Simulation summary

- Y2ZnAl (Amm2): PET-OMAD-S (machine-learned potential) volume per atom 23 Å3/atom